Computed values

1. densified a-SiO2, one CH4 molecule, at rest in the deepest energy well of a single cell, centered 2.91 Å from the closest atom of the undisturbed matrix, with a closest contact of 2.46 Å between H and O: r²SCAN+rVV10 (remark: the glass is a bond-switching model) harmonic vibrational frequency of the guest's 13th highest mode with the glass atoms frozen 180 cm⁻¹, harmonic vibrational frequency of the guest's 14th highest mode with the glass atoms frozen 120 cm⁻¹, harmonic vibrational frequency of the guest's 15th highest mode with the glass atoms frozen 100 cm⁻¹